DFT results

At the DFT-PBEsol level, Ba1 Ni1 Sb2 V1 [I-4m2] shows a K0 of 57 GPa. At the DFT (LDA) level, Ge5 Si3 Sn2 [R3m] shows a K0 of 70 GPa. According to SevenNet-l3i5 (machine-learned potential), Ca1 Mg1 Te5 Zn3 [Imm2] has a K0 of 37 GPa. According to DFT-r2SCAN, S1 Sb2 Se1 Te2 [P-1] (remark: doubtful: this method may have relaxed the cell to another structure than the given one) has a K0 of 11 GPa. According to DFT-PBEsol, Au4 Hf1 Mg1 Zn2 [P4/mmm] has a K0 of 128 GPa. At the PET-OMat-S (machine-learned potential) level, Cu1 Ge2 Te3 [Imm2] shows a K0 of 44 GPa. According to DFT-PBEsol, Pb2 S6 Sn3 Zn1 [C2/m] has a K0 of 43 GPa. At the PET-MAD-S 1.6 (machine-learned potential) level, Al9 Nb1 Ti2 [Fmmm] shows a K0 of 106 GPa. At the DFT-PBEsol level, HfTiVN3 [P3m1] shows a K0 of 294 GPa. At the MACE-MPA-0 (machine-learned potential) level, Ge1 Pb3 Si10 [R3m] shows a K0 of 62 GPa. According to DFT-PBEsol, Ge6 S1 Te5 [P-3m1] has a K0 of 57 GPa. At the DFT-PBEsol level, Co3 Ge2 Sn1 [P6/mmm] shows a K0 of 171 GPa. At the DFT-PBEsol level, S1 Sc3 [Cmcm] shows a K0 of 78 GPa. At the PET-OMAD-S (machine-learned potential) level, In2 Li1 Sb1 Te2 [I-4m2] shows a K0 of 28 GPa. According to DFT-PBEsol, TaVSn2 [Imm2] has a K0 of 127 GPa. At the DFT-PBEsol level, Ba1 Eu4 Sc1 [P4/mmm] shows a K0 of 17 GPa.